Formula; Symmetry; Case; Functional; Remark; Result
reaction CoH(PF3)4(g) + AlI3(g) → CoAl(s) + 4 PF3(g) + 1/2 H2(g) + 3/2 I2(g); -; -; ωB97M(2) with measured sublimation enthalpies and rev-vdW-DF2's formation energy of the solid; the same calculation in ωB97M-V missed its lab check; enthalpy of reaction at 298 K 6.03 eV
a-In–Ga–Zn–O with cation ratio In:Ga:Zn = 4:2:3; -; "O atom (bonded to 2 In, 1 Ga and 1 Zn; 3.07 Å from the defect) at an O vacancy holding two H (charge +2; as one H on metal and a hydroxyl; the missing O was bonded to 3 In; nearest metals In at 2.1 Å, In at 2.5 Å, Zn at 2.8 Å, In at 2.9 Å and Zn at 3.4 Å)"; r2SCAN; "not checked against measurements; a learned potential made the glass; without the cell's charged background, about 0.2 eV higher per unit of positive charge; with the core hole its sign may differ"; "O 1s XPS binding energy shift (initial-state approximation) referenced to the mean of all O sites in the defect-free film 0.37 eV; initial-state O 1s core-level binding energy shift relative to the same atom in the defect-free structure 0.08 eV"
anatase TiO2; I41/amd; Al on Ti's site, in its lowest form at each charge; DD-r2SCAN; not checked against measurements; "relaxation volume ΔV_rel of the -1 charge state, Fermi energy at the valence band edge -3.8 Å³; ΔV_rel (q = -1, EF = EC) -3.6 Å³; slope of defect formation energy vs. (001) biaxial tensile strain, charge state -1, Fermi level at VBM -8 meV/%; strain derivative of the defect formation energy under uniaxial tension along [100], charge state -1, Fermi level at the VBM -3 meV/%"
zincblende SiGe; -; boron-vacancy pair (B_Ge–V_Si), an ordered alloy, charge 0, spin 1/2, about Cs symmetry, nucleus: Si with 4 Ge at 2.40 to 2.41 Å, 6.06 Å from the atom with the most spin; HSE06; the isotropic part lacks core polarization; "smallest-magnitude principal value of the ²⁹Si hyperfine tensor -10.3 MHz; ²⁹Si A-tensor principal component of second-largest magnitude -10.9 MHz; largest-magnitude principal value of the ²⁹Si hyperfine tensor -16.0 MHz"
the gas-phase dissociative electron attachment e⁻ + MoCl4(OiPr) → MoCl3(OiPr) + Cl⁻; -; -; ωB97M-V//ωB97X-D3(BJ); not checked against measurements; thermochemical threshold at 0 K -1.30 eV
the gas-phase reaction HF + Si(OSiH3)3 → H + SiF(OSiH3)3; -; "second reactant: a molecular model of an E′ centre, which is a threefold Si with an unpaired electron; surface modeled: silica"; PW6B95-D3(BJ)//ωB97X-D3(BJ); not checked against measurements; ΔH of reaction at 298 K -119.9 kJ mol⁻¹
scandium aluminum nitride ScAl7N8; Cm, monoclinic; nickel atom occupying a scandium lattice site (Ni_Sc), alloy with an ordered atomic arrangement; DD-RSH-CAM; -; "shortest Ni–N bond length, q = +1 1.88 Å; nickel displacement from the lattice site in the +1 charge state 0.04 Å; shortest Ni–N bond length, q = 0 1.91 Å; nickel displacement from the lattice site in the 0 charge state 0.04 Å; shortest Ni–N bond length, q = -1 2.02 Å; nickel displacement from the lattice site in the -1 charge state 0.04 Å"
CH2 on Rh(111) with 6.0 preadsorbed CH3 per nm²; -; supercell area of 1.01 nm²; r2SCAN+rVV10//rev-vdW-DF2; "the same calculation in rev-vdW-DF2 missed its lab check on clean surfaces; the search may have missed a lower arrangement of the layer; the slab's lower magnetic state isn't used"; "formation energy w.r.t. CH4(g) + H2(g) 0.85 eV; change in adsorbate binding energy from the clean surface (positive = weakened, negative = strengthened) 0.23 eV"
gaseous Ge(tfac)2; -; tfac: trifluoroacetylacetonato; PBE0-D3(BJ); -; "molecular dipole moment 0.69 D; energy of the highest occupied molecular orbital -7.40 eV; calculated HOMO-LUMO energy gap 5.26 eV; ZPE 471.2 kJ mol⁻¹; S°_298 645 J/(mol K); harmonic frequency of the mode with the highest IR intensity 1693 1/cm"
6-atom copper cluster supported on α-cristobalite SiO2(101) with Si-H groups at a coverage of 4.9 nm⁻²; -; most stable structure located, not reacted with the substrate; rev-vdW-DF2; "the same calculation in r2SCAN+rVV10 missed its lab check; rests on an intact structure that is metastable against reacting with the surface"; "cluster binding energy per atom vs. separated adatoms on the surface (positive = bound) 1.90 eV; excess energy per atom relative to the bulk metal 1.53 eV; Eb/n relative to isolated gas-phase atoms (positive = bound) 2.07 eV; fragmentation energy into adsorbed clusters of 4 and 2 atoms 2.31 eV; fragmentation energy into adsorbed clusters of 3 and 3 atoms 3.58 eV"
isolated Fe adatom on single-layer MoS2; -; unreacted adsorbed state; PBEsol; the same calculation in r2SCAN+rVV10 missed its lab check; binding energy relative to the free atom (positive = bound) 2.87 eV
Mn_W–H_ad defect pair in a free-standing trigonal-prismatic (2H) WSe2 monolayer; -; -; rev-vdW-DF2; "the same atoms are lower as another defect; a lower bound, as the guest's own compounds aren't counted; not checked against measurements"; "formation energy when neutral (W-rich, with Mn from α-Mn and H from H2 gas) 2.24 eV; formation energy when neutral (Se-rich, with Mn from α-Mn and H from H2 gas) 0.76 eV"
aqueous conversion of [Ga(OH)2(H2O)4]⁺ (octahedral, singlet) to [Ga(OH)2(H2O)2]⁺ (tetrahedral, singlet); -; water gained or lost referenced to the liquid; ωB97M-V/SMD//B3LYP-D4 with no outer waters; not checked against measurements; ΔG°(25 °C) 13.0 kJ mol⁻¹
otherwise H-covered 4H-SiC(000-1) with bilayer steps; -; reaction BH3(g) → BH2* + H* (dissociative adsorption) at two neighbouring atoms of a step's edge (bare Si and bare Si), 2.62 nm² cell; r2SCAN+rVV10; "this method missed its lab check on barriers; a spin crossing wasn't calculated; no saddle was found"; activation energy from the start of the reaction path 0.00 eV
aqueous reaction of the HF2⁻ ion with Sn(OH)3–OSi(OH)3 (a molecular model of tin silicate) to cleave the Sn–O linkage; -; with 3 extra explicit water molecules and 1 M etchant, route where the new group first attaches to the metal; r2SCAN-D4/SMD//B3LYP-D4; "this method missed its lab check; includes the metal's uptake of water; the metal may hold too few waters; forms with a further bridge, which can be much lower, were left out"; "relative Gibbs energy of IM3 (bond unbroken, new non-aqua ligand on the metal center, separated reactants = 0, 25 °C) -91.9 kJ mol⁻¹; fourth transition-state free energy with respect to infinitely separated reactants (tin–oxygen bond cleavage, 25 °C) -62.4 kJ mol⁻¹; G(product complex) − G(separated reactants) at 25 °C -100.3 kJ mol⁻¹"
CH3Cl* → CH3* + Cl* on Mo(110); -; -; rev-vdW-DF2; -; "dTS(C-Cl), breaking bond 2.36 Å; transition-state imaginary-mode wavenumber with immobile slab atoms, sign dropped 150 1/cm; total net Bader charge of the adsorbed species in the TS geometry -0.48 e; ΔE_ZPE‡ for the forward reaction -0.09 eV"
NiSi (nickel monosilicide); Pnma, orthorhombic; free-standing 1.17 nm thick (010) film, 7-atomic-layer slab, ordered F adsorption on the top side at a coverage of 3.5 × 10¹⁴ atoms/cm²; r2SCAN; -; "adsorbate height h_F measured from the film's topmost atom 1.47 Å; shortest F(ads)–Si interatomic distance 1.62 Å"
amorphous InGaZnO4; -; "Zn atom (bonded to 5 O; 1.99 Å from the defect) at an O vacancy (charge +2; the missing O was bonded to 1 In and 3 Zn; nearest metals Zn at 2.0 Å, Zn at 2.1 Å, In at 2.3 Å, Zn at 2.6 Å and In at 3.2 Å)"; HSE06 on r2SCAN geometries; "such values missed their lab check; a learned potential made the glass"; zinc-67 quadrupolar coupling C_Q 21.1 MHz
MeSH adsorbed on β-Si3N4(0001) with 6.0 F and 6.0 NH per nm²; -; coverage 0.67 per nm², intact; r2SCAN+rVV10; -; "shortest N-H···S hydrogen bond length, from surface H to acceptor S 2.66 Å; maximum adsorption-induced S–C bond length change 0.002 Å; maximum adsorption-induced S–H bond length change 0.002 Å; maximum adsorption-induced C–H bond length change 0.001 Å"
reaction Ti(N(CH3)2)2NCl* → Ti(N(CH3)2)2N* + Cl* on N/Ti-terminated TiN(100); -; -; rev-vdW-DF2; this method puts whole depositions too far uphill; reaction energy for separately adsorbed reactants and products 0.60 eV
the gas-phase reaction Sb(OH)3 → Sb(OH)2 + OH; -; -; CCSD(T)//PBE0-D3(BJ); not checked against measurements; bond dissociation enthalpy (BDE) at 298 K 377.6 kJ mol⁻¹
reaction CO* → C* + O* on Al/Ni-terminated NiAl(110) precovered with 8.5 CO per nm²; -; supercell area of 0.94 nm²; RPBE//rev-vdW-DF2; "the barrier may be too high, as the path starts above the reactants' lowest state; the saddle has no imaginary mode on a rigid slab; the surface itself rearranges; the saddle is mainly another motion than the bond's breaking"; "ETS relative to the gas-phase reactant 2.36 eV; ETS(covered) − ETS(clean), both relative to the gas phase 1.24 eV"
gas-phase dissociative ionization e⁻ + GeMe2Et → GeMe2⁺ + C2H5 + 2 e⁻; -; -; B2GP-PLYP-D3(BJ)//ωB97X-D3(BJ); not checked against measurements; thermochemical threshold at 0 K 9.71 eV
gas-phase reaction ScCl2(SMe) → ScCl2 + SMe; -; -; r2SCAN-D4//PBE0-D3(BJ); not checked against measurements; bond dissociation enthalpy (BDE) at 298 K 353.3 kJ mol⁻¹